First-principles data

optPBE-vdW predicts that the (100) surface of Ti4CoCu3 in I4mm (10.7 Å film) has an average DOS within approximately ±0.2 eV of the Fermi level of 0.875 states/eV per atom.

LDA (VWN) gives a (110) film of Mg1 Pt2 Y1 (with a thickness of about 7 Å) (remark: doubtful) an average DOS within approximately ±0.2 eV of the Fermi level of 0.302 states/eV per atom.

GGA-PBEsol predicts that a (010) film of Ga2 Nb3 Ti1 (around 13 Å in thickness, indices relative to the ordered structure's axes, outermost Ga exchanged for Zn) has an average DOS within approximately ±0.2 eV of the Fermi level of 0.825 states/eV per atom.

optB88-vdW gives the Mo3 W5 (101̄0) surface in R32 (10.2 Å thick film) an average DOS within approximately ±0.2 eV of the Fermi level of 0.891 states/eV per atom.

HSE predicts that a (001) film of MgTaGe (about 14 Å thick (on the ordered crystal's own axes), with Cd for the outermost Mg) has an average DOS within approximately ±0.2 eV of the Fermi level of 0.442 states/eV per atom.

HSEsol gives the Ga2 Mo1 Ti3 (110) surface in P4/mmm (4.5 Å thick film) an average DOS within approximately ±0.2 eV of the Fermi level of 0.844 states/eV per atom.

r²SCAN gives the Al8 Cu1 Ru3 (010) surface in Immm (8.3 Å thick film) an average DOS within approximately ±0.2 eV of the Fermi level of 0.276 states/eV per atom.

r2SCAN+D3(BJ)-ATM gives the (110) surface of Nb5Mo3 in P4/mmm (9.1 Å film) an average DOS within approximately ±0.2 eV of the Fermi level of 0.875 states/eV per atom.

TM gives the Hg1 P2 (112̄0) surface in P6₃/mmc (9.9 Å thick film) (remark: doubtful) an average DOS within approximately ±0.2 eV of the Fermi level of 0.266 states/eV per atom.

HSE gives the Ba3 O1 (110) surface in Cmme (6.0 Å thick film) an average DOS within approximately ±0.2 eV of the Fermi level of 0.848 states/eV per atom.

r2SCAN+D3(BJ) gives a sheet of niobium ditelluride in P6₃/mmc (3 layers thick) an average DOS within approximately ±0.2 eV of the Fermi level of 0.669 states/eV per atom.

HSE12+SOC predicts that Hf2 Ir1 Si2 in Immm has an average DOS within approximately ±0.2 eV of the Fermi level of 0.337 states/eV per atom.

r2SCAN+SOC gives the In1 Pt2 Ti2 (100) surface in P4/mbm (7.4 Å thick film) an average DOS within approximately ±0.2 eV of the Fermi level of 0.847 states/eV per atom.

GGA-PBEsol predicts that the As1 S2 Y3 (100) surface in Immm (3.9 Å thick film) has an average DOS within approximately ±0.2 eV of the Fermi level of 0.720 states/eV per atom.

r²SCAN gives the (100) surface of CaRh2GaGe in P4/nmm (8.3 Å film) an average DOS within approximately ±0.2 eV of the Fermi level of 0.428 states/eV per atom.

rMS-RPBEl gives the (101) surface of Nb4CoAs in P4/mcc (7.8 Å film) an average DOS within approximately ±0.2 eV of the Fermi level of 0.888 states/eV per atom.

DFT-LDA gives a (100) film of Sc2Al3Ge2 (about 10 Å thick (on the ordered crystal's own axes), with Ga for the outermost Al) an average DOS within approximately ±0.2 eV of the Fermi level of 0.544 states/eV per atom.

r2SCAN+SOC predicts that the (001) surface of SbP5 in P21/m (16.3 Å film) has an average DOS within approximately ±0.2 eV of the Fermi level of 0.055 states/eV per atom.

HSEsol predicts that Fe1 Pt2 in P6₃/mmc has an average DOS within approximately ±0.2 eV of the Fermi level of 0.369 states/eV per atom, a spin polarization near the Fermi level of -32.17 % and a largest on-site spin moment of 3.661 Bohr magnetons.

GGA-PBEsol predicts that the Al5 Pt1 Rh4 (110) surface in P4/mmm (6.2 Å thick film) has an average DOS within approximately ±0.2 eV of the Fermi level of 0.455 states/eV per atom.

r²SCAN gives the (100) surface of MgScHf in P4/nmm (7.9 Å film) an average DOS within approximately ±0.2 eV of the Fermi level of 1.151 states/eV per atom.

OFR2 predicts that Cu1 Te2 Zn1 in P3m1 has an average DOS within approximately ±0.2 eV of the Fermi level of 0.504 states/eV per atom and an average band velocity magnitude at EF of 4.529 10⁵ m/s.

r²SCAN gives the Bi1 Ga3 (0001) surface in P6₃/mmc (9.2 Å thick film) (remark: doubtful) an average DOS within approximately ±0.2 eV of the Fermi level of 0.312 states/eV per atom.

GGA-PBEsol predicts that the Mg1 Rh1 Sb1 (110) surface in F4̄3m (8.7 Å thick film) has an average DOS within approximately ±0.2 eV of the Fermi level of 0.559 states/eV per atom.